[HSE] monoclinic O2Zr, Ga-for-Zr substitution neighboring a Ge-for-Zr substitution (Ga_Zr–Ge_Zr), charge 0, spin 1/2, about C1 symmetry, nucleus: Ga with 4 O at 1.89 to 1.94 Å, part of the defect, 2.46 Å from the atom with the most spin (remark: a lower, rearranged state exists): nuclear quadrupole coupling constant (NQCC) of gallium-69 = 32.3 MHz, EFG asymmetry (Vxx − Vyy)/Vzz = 0.39, local spin population from Voronoi analysis = -0.010 electrons, atomic s spin population ρs (PAW sphere) = -0.004 electrons, p-projected spin magnetization within the atom's PAW sphere = -0.007 electrons, integrated d spin density inside the atomic PAW sphere = -0.001 electrons
[RPBE//rev-vdW-DF2] H2O2* on hfac-precovered Rh(111) (1.3 hfac/nm²), 1.57 nm² cell, hfac: hexafluoroacetylacetonate (remark: the same calculation in rev-vdW-DF2 missed its lab check on clean surfaces; an adsorbed state may be short-lived): adsorption energy, with more negative values meaning stronger binding = -0.32 eV